Crystal & Space group & System & Theory & Remark & Result \\
\hline
gaseous TaHCl4⁺ & - & doublet, cation of: tetrachlorohydridotantalum & ωB97X-D3(BJ) & - & Hirshfeld charge on the Ta atom 0.69 e; Hirshfeld charge on the H atom 0.13 e; least positive Hirshfeld charge on one Cl atom 0.04 e; most positive Hirshfeld charge on one Cl atom 0.05 e; Hirshfeld spin population on the Ta atom 0.10; Hirshfeld spin population on the H atom 0.69 \\
oxidation of the Si–H bond in the silicon cluster model Si(SiH$_{3}$)F$_{2}$–H by HO$_{2}$⁻ in aqueous solution & - & microsolvated by 3 additional H2O, etchant at 1 M, multistep oxidative route, not the lowest identified & ωB97M-V/C-PCM//B3LYP-D4 & this method missed its lab check; rough, as a constrained structure stands in for a saddle; probably too high, as this functional overestimates saddles with a long O-O bond & Gibbs energy barrier at 25 °C (largest rise from the reactants or any minimum reached first) 77.4 kJ/mol \\
2H-WSe$_{2}$ & P6$_{3}$/mmc & Cl incorporated on the Se sublattice & hybrid DFT (HSE06) & not converged with the cell's size; this method missed its lab check on levels & emission width at 300 K (hole capture at charge 0) 0.25 eV \\
β-Si$_{3}$N$_{4}$(0001) slab with 6.0 NH$_{2}$ and 6.0 NH surface sites per nm² & - & reaction N-SiH2(NEt2)* + N → N-SiH(NEt2)* + NH (hydrogen abstraction by a radical; following N-H* + SiH2(NEt2)2 → N-SiH2(NEt2)* + HNEt2; the grafted Si is bonded to one NH of the surface), A$_{cell}$ = 1.50 nm² & r2SCAN+rVV10 & - & highest occupied level of the slab (after the step, with any gaseous product gone, relative to vacuum) -3.78 eV; lowest unoccupied level of the slab (after the step, with any gaseous product gone, relative to vacuum) -1.72 eV; change in the cell's outward dipole (after the step, with any gaseous product gone, from the surface before the step) 0.00 e Å \\
non-crystalline Ga$_{2}$O$_{3}$ & - & Ga atom (with a share of the trapped electrons; neighbours O at 1.88, 1.90 and 1.91 Å; nearest metal Ga at 2.49 Å; 3.48 Å from the defect) at interstitial H (charge -1; as a hydroxyl; nearest metals Ga at 2.6 Å, Ga at 2.6 Å, Ga at 2.8 Å, Ga at 2.8 Å and Ga at 2.9 Å) & r2SCAN ΔSCF & not checked against measurements; a learned potential made the glass; metals trap two of the electrons, and in HSE06 such forms are almost never as stable as charge +1; without the cell's charged background, about 0.2 eV higher per unit of positive charge & core-level Ga 2p binding-energy shift (relative to its element's mean in the defect-free film) -0.88 eV \\
isolated Y adatom on an unsupported hBN monolayer & - & - & r2SCAN+rVV10 + spin-orbit coupling & such values missed their lab check & transition level above valence band (+2/+1) -1.11 eV; transition level relative to the vacuum level (+2/+1) -7.15 eV; transition level above valence band (+1/0) 2.11 eV; transition level relative to the vacuum level (+1/0) -3.93 eV \\
Na$_{2}$Li$_{5}$Sn$_{4}$ & R$\bar{3}$m & r2SCAN-optimized geometry & DFT-PBEsol & - & ballistic conductance per area (across the (0001) plane) 0.0586 ×10¹⁵ S/m²; ballistic conductance per area (across the (10-10) plane) 0.255 ×10¹⁵ S/m²; ballistic conductance per area (across the (11-20) plane) 0.255 ×10¹⁵ S/m²; ballistic conductance per area (across the (10-11) plane) 0.254 ×10¹⁵ S/m² \\
amorphous In-Ga oxide (In:Ga = 1:1) & - & In atom (bonded to 6 O; 3.53 Å from the defect) (the lower in coupling of 2 such) at interstitial H (charge -1; as H on metal; nearest metals Ga at 1.6 Å, In at 1.8 Å, Ga at 3.3 Å, In at 3.3 Å and In at 3.5 Å) & HSE06 on r2SCAN geometries & such values missed their lab check, which had only other elements; a learned potential made the glass; usually not the lowest form at this charge; includes a lasting rearrangement of the glass & quadrupole coupling C_Q of ¹¹⁵In -333 MHz \\
Co(O)H + H⁻ channel of DEA to gaseous Co(O)H$_{2}$ & - & - & r2SCAN-D4//ωB97X-D3(BJ) & not checked against measurements; the double hybrid and the other functionals disagree; a species has a lower, rearranged form; the neutral has a lower form & thermochemical threshold energy at 0 K 1.16 eV \\
reaction Ti(C6H6)2(g) + Si2Cl6(g) + 3 H2(g) → TiSi2(s) + 2 C6H6(g) + 6 HCl(g) & - & - & rev-vdW-DF2 & this method missed its lab check, putting depositions too far uphill & electronic reaction energy 2.78 eV; reaction free energy with each gas at 1 bar (200 °C) 0.69 eV; reaction free energy with each gas at 1 bar (300 °C) 0.26 eV; reaction free energy with each gas at 1 bar (400 °C) -0.17 eV \\
o-HfO$_{2}$ & Pca2$_{1}$ & Mn incorporated on the Hf sublattice & r2SCAN with HSE06 band edges & a charge may not be stable; less sure for a partly filled d or f shell; the host's gap may be too narrow; this method missed its lab check & transition level above valence band (+1/0) 0.81 eV; transition level below conduction band (+1/0) 5.27 eV \\
PtO⁻ formation by electron attachment to gas-phase PtO$_{2}$ with loss of a neutral oxygen atom & - & - & B2GP-PLYP-D3(BJ)//ωB97X-D3(BJ) & not checked against measurements & thermochemical threshold energy at 0 K 3.33 eV \\
the reaction Ni(CH2CHCH2)(CH2CHCH)* → Ni(CH2CHCH2)* + CH2CHCH* on Ni/Si-terminated NiSi(111) & - & - & harmonic transition-state theory on rev-vdW-DF2 & this method missed its lab check on barriers & log10 of the forward rate constant in s⁻¹ (200 °C) 12.2; log10 of the forward rate constant in s⁻¹ (300 °C) 12.2; log10 of the forward rate constant in s⁻¹ (400 °C) 12.3; log10 of the backward rate constant in s⁻¹ (300 °C, per site at unit coverages) 7.8 \\
the aqueous cleavage of the Si-Si bond of Si(SiH3)2(OH)-SiH3 (a cluster model of silicon) by water (helped by NH3) & - & 3 further explicit waters, etchant at 1 mol/L, associative path & ωB97M-V/SMD//B3LYP-D4 & this method missed its lab check; no saddle was found, so a constrained structure stands in for it & Gibbs energy of the second transition state relative to the separated reactants (Si-Si breaks, 25 °C) 73.0 kJ/mol \\
clean TiN(100) & - & reaction Mo(PhEt)2 → C16H19Mo* + H* (by C-H scission, on the surface's metal atoms; Mo(PhEt)2 = bis(ethylbenzene)molybdenum) at a full inhibitor layer of pyridine (bound by pyridine → C5H4N* + ½ H2; 4.5 per nm²), 1.78 nm² slab cell, gas phase at 10 Pa & transition-state theory on r2SCAN+rVV10 & not checked against measurements; its electronic state is in doubt; other bonds change too; the inhibitors move aside, over an unknown barrier; with estimated vibrations & Arrhenius activation energy of the reaction from the adsorbed state (250 °C) 2.49 eV; log10 of the prefactor of the reaction from the adsorbed state in s⁻¹ (250 °C) 12.8; log10 of the rate constant of the reaction from the adsorbed state in s⁻¹ (250 °C) -11.2; log10 of the reverse rate constant in s⁻¹ (250 °C) -4.2 \\
aqueous conversion of [Sn(C6H5N3)(H2O)3]²⁺ (distorted seesaw, singlet, ligand bound by 1 ring N, protonated at ring N) to [Sn(C6H5N3)(H2O)2]²⁺ (trigonal pyramidal, singlet, ligand bound by 1 ring N, protonated at ring N) & - & balanced by liquid water; ligand, in any protonation state: benzotriazole & LC-ωPBE-D3(BJ)/SMD//B3LYP-D4 with no outer waters & not checked against measurements & standard Gibbs energy change at 25 °C 9.6 kJ/mol \\
a 3-atom Ta cluster on Cu(100) & - & lowest flat-lying form & r2SCAN+rVV10 & - & shortest Ta-Ta distance within the cluster 2.51 Å; shortest distance to a surface Cu atom 2.49 Å; net Bader charge on the cluster 1.25 e; net Hirshfeld spin moment on the cluster 0.4 μB; adhesion energy against the free cluster frozen in this shape (positive if bound) 9.41 eV \\
Nb$_{4}$N$_{3}$ & I4/mmm & solute Cu atoms, Δμ$_{i}$ ≤ 0 and vacancy E$_{f}$ ≥ 0 as the only bounds on the rich limits, no limits from other compounds & PBEsol on r2SCAN geometries & not checked against measurements; this route is in doubt & equilibrium activation energy of diffusion as an interstitial, from its most stable site (Nb-rich) 3.96 eV; equilibrium activation energy of diffusion as an interstitial, from its most stable site (N-rich) 6.00 eV \\
an isolated pair of neutral Ag and Hf atoms & - & lowest electronic state found, spin-unrestricted & scalar-relativistic r2SCAN & - & expectation value of S² (0.9 Å apart) 3.78; expectation value of S² (1 Å apart) 3.78; expectation value of S² (1.1 Å apart) 3.78; expectation value of S² (1.2 Å apart) 3.77; expectation value of S² (1.3 Å apart) 3.76; expectation value of S² (1.4 Å apart) 3.76 \\
AlN & - & N self-interstitial, charge 0, spin 1/2, about Cs symmetry, nucleus: Al with 4 N at 1.84 to 1.88 Å, 2.56 Å from the atom with the most spin, mean of 2 alike & DD-PBE0 on HSE06 geometries & - & quadrupole coupling eQVzz/h of ²⁷Al 8.32 MHz; net spin on the atom (in its Voronoi cell) 0.022 electrons \\
interface-adjacent O vacancy in the SiO$_{2}$/4H-SiC(1$\bar{1}$00) heterostructure & - & z = 1.2 Å into a-SiO$_{2}$ (z = 0 at interface 2), bonding neighbors: 2 Si & hybrid DFT (HSE06) & one site in one model; a metastable level; the defect moves or rebonds away from this site; this method missed its lab check & transition level above valence band of 4H-SiC (0/-1) 2.62 eV; transition level below conduction band of 4H-SiC (0/-1) 0.52 eV; transition level above valence band of amorphous SiO2 (0/-1) 5.08 eV; transition level below conduction band of amorphous SiO2 (0/-1) 2.39 eV; transition level above valence band of 4H-SiC (-1/-2) 2.39 eV; transition level below conduction band of 4H-SiC (-1/-2) 0.74 eV \\
initially bare cubic TaN(100), after adsorbing 5.2 Cl per nm² & - & removal of one surface atom as TaCl(g), 0.77 nm² cell & RPBE//r2SCAN+rVV10 & not checked against measurements; an upper bound; r2SCAN+rVV10's magnetism here may be an artefact; the starting surface has a lower form & removal energy (at the easiest site found, with any ligands taken from the surface) 6.79 eV \\
bare Si(100), with buckled dimers (p(2×2)) & - & N atom (bonded to N, and to Si of the surface) of intact adsorbed N2O, coverage 0.85 per nm² & r2SCAN ΔSCF on r2SCAN+rVV10 geometries & not checked against measurements; at best metastable, as a reacted form is lower; less sure, as electrons probably drifted into a level that the hole pulls down & core-level N 1s binding-energy shift (relative to N bonded to N in gaseous N2O) -6.08 eV; final-state (screening) part of the N 1s shift (relative to N bonded to N in gaseous N2O) -4.25 eV \\
gas-phase reaction WCl4(NH2)2 → WCl4(NH2) + NH2 & - & - & PBE0-D3(BJ) & - & W-N distance to the leaving ligand in the reactant 1.957 Å; total Wiberg-Mayer bond order to the leaving ligand 1.14; relaxed force constant of the bond that breaks 380 N/m; Bader charge on the leaving ligand in the reactant -0.33 e; electronic dissociation energy to unrelaxed fragments 306 kJ/mol \\